1. N8 Pb2 S3 Sc12 [P-6m2]: r²SCAN mean specific surface energy of the Wulff polyhedron 0.67 J m-2, area fraction of the dominant facet family in the Wulff shape 66 %, equilibrium crystal shape (ECS) flatness 3.62, equilibrium crystal shape (ECS) elongation 1, sphericity of the Wulff shape 0.67, formation energy of a 5-nanometer particle -1.801 eV atom⁻¹
2. Cs15LiPd8I16Cl32 [C2]: HSEsol volume per atom 33 Å³ per atom
3. NaCdAlP2 [P2/m]: an optimally tuned hybrid (PBE-based, with a spin-orbit correction) calculated Eg^dir − Eg (optimally tuned hybrid) 0.05 eV
4. Hg1 S3 Se1 W2 [P2/m]: r²SCAN ΔEf -0.7 eV atom⁻¹
5. Ba3 F48 Ge1 P8 [C2]: HSE06+D3 ΔEf -2.9 eV atom⁻¹
6. Ba4 Bi1 Ge3(0 0 1) surface [Amm2]: r²SCAN+rVV10 γ_surf 0.4 J m-2
7. In1 Nd2 Ni2(0 1 0) surface [Cmmm], spin-paired calculation: r²SCAN E_vac − EF 4.1 eV
8. C15 Hf10 Ta6 [Im-3m]: r²SCAN ΔEf -1.0 eV atom⁻¹
9. As1 Sc2 Si1 [Cmcm]: r²SCAN+rVV10 incompressibility 97 GPa
10. Ca1 Pb1 Te2(1 0 3) surface [I4_1/amd]: r²SCAN+rVV10 γ_surf 0.5 J m-2
11. Be2 Cu2 Ni1(1 0 0) surface [P4/mbm], spin-paired calculation: r²SCAN γ_surf 2.1 J m-2
12. Cd29In2Se24S8 [P-42m], (110) surface: r²SCAN+rVV10 (remark: may be polar) γ_surf 0.6 J m-2